Calculated properties

Within DFT-LDA, a 2D sheet of GeSb₂Te₄ (remark: doubtful) is found to have an electron affinity of 4.35 eV.

A 2D sheet of PbS was studied in DFT (PBE), where its electron affinity equals 2.85 eV.

A 2D sheet of ordered Sb₂S₁.₅Se₀.₅Te (+1.2% in-plane uniaxial strain perpendicular to the shortest lattice vector) was studied in DFT-LDA (remark: doubtful), where its electron affinity equals 4.86 eV.

Within revPBE+D3(BJ), a 2D sheet of InTe is found to have an electron affinity of 3.66 eV.

A 2D sheet of SnPtSe₄ (+1% in-plane biaxial strain) was studied in revPBE, where its electron affinity equals 4.47 eV.

Within DFT (PBEsol), a 2D sheet of HfSeO (remark: doubtful) is found to have an electron affinity of 2.60 eV.

A 2D sheet of BiAsN₂F₂ was studied in PBE+D3(BJ), where its electron affinity equals 3.55 eV.

Within DFT (PBE), a 2D sheet of BiSb₃Se₂Te₄ (-0.5% in-plane biaxial strain) is found to have an electron affinity of 4.39 eV.

Within HSEsol, a sheet of GeSe (+2% biaxial strain in its plane) is found to have an electron affinity of 3.43 eV.

Within DFT (PBE), a 2D sheet of LiBiBr₄ is found to have an electron affinity of 4.56 eV.

A 2D sheet of BiScS₃ was studied in DFT (PBEsol), where its electron affinity equals 4.57 eV.

A 2D sheet of HfS₂ was studied in DFT (PBEsol), where its electron affinity equals 5.18 eV.

A 2D sheet of ordered InSbS₀.₅Te₂.₅ was studied in r2SCAN+D3(BJ) (remark: doubtful), where its electron affinity equals 4.81 eV.

A 2D sheet of PtSe₂ was studied in HSE06@PBE, where its electron affinity equals 4.25 eV.

Within PBEsol+D3(BJ), a 2D sheet of SnS₂ is found to have an electron affinity of 5.20 eV.

Within HSE06 hybrid DFT, a 2D sheet of Sc₂SeTe₂ (-1.2% in-plane uniaxial strain perpendicular to the shortest lattice vector) (remark: doubtful) is found to have an electron affinity of 4.42 eV.

Within r2SCAN meta-GGA, a sheet of GaTeCl is found to have an electron affinity of 4.16 eV.

A 2D sheet of Bi₂SeTe₂ (-2% in-plane uniaxial strain perpendicular to the shortest lattice vector) was studied in DFT (PBEsol) (remark: doubtful), where its electron affinity equals 4.93 eV.

Within DFT (PBEsol), a 2D sheet of GaSe (same cell size and shape as GaS) is found to have an electron affinity of 3.58 eV.

Within HSEsol, a 2D sheet of WSSe (remark: doubtful) is found to have an electron affinity of 3.84 eV.

A 2D sheet of MoTe₂ (+4.8% uniaxial strain along the shortest lattice vector, other dimensions fixed) was studied in DFT (PBEsol), where its electron affinity equals 4.05 eV.

Within DFT (PBE), a sheet of Bi2OSe2 is found to have an electron affinity of 4.27 eV.

Within PBE+D3, a 2D sheet of Sb₂STe₂ (+1.5% in-plane biaxial strain) (remark: doubtful: the k-points may have missed a band edge, or a crossing of bands) is found to have an electron affinity of 5.51 eV.

A 2D sheet of Bi₂S₃ was studied in DFT (PBE), where its electron affinity equals 5.36 eV.